{"compound": "tetragonal Hg₄MnIn₂Te₈", "space_group": "I4̄m2, #119", "method": "r2SCAN+rVV10", "magnetic moment per atom [μB/atom]": 0.0}